formula  system  method  remark  result
Pca2_1 HfO2 (010) slab in vacuum (2 cation layers)  P ∥ c, 2 × (O → 2 F) per face, 26 Å² cell  r²SCAN+rVV10  not checked against measurements; it may have no barrier to the lower form; only metastable  surface stress along the 5.04 Å cell edge (tensile positive) -0.86 N/m; diagonal component of the surface stress tensor perpendicular to the 5.04 Å lattice vector (tension taken as positive) 0.10 N/m; magnitude of the shear component of the surface stress along the 5.04 Å axis 0.00 N/m
low-cristobalite SiO2(101) carrying 4.9 single (Q³) SiOH groups per 100 Å²  reaction O-SiH2(NEt2)* + H2 → O-SiH3* + HNEt2 (co-reactant's ligand exchange; following O-H* + SiH2(NEt2)2 → O-SiH2(NEt2)* + HNEt2; the grafted Si is bonded to one O of the surface), A_cell = 1.63 nm²  r²SCAN+rVV10  this method missed its lab check on barriers; a lower path may exist  activation energy from the adsorbed state 1.86 eV; relative energy of the TS (separated reactants = 0) 1.81 eV; reverse barrier from the adsorbed products 1.43 eV; effective barrier with desorption included (largest climb from any state to a later one along the reaction path) 1.86 eV